Simulation summary

[DFT-PBEsol] monoclinic Cu2HgGeTeS3 [Cm]: energy of mixing ΔE_mix (reference states: Cu2HgGeS4 and Cu2HgGeTe4, both in space group I-42m) = 25.21 meV atom⁻¹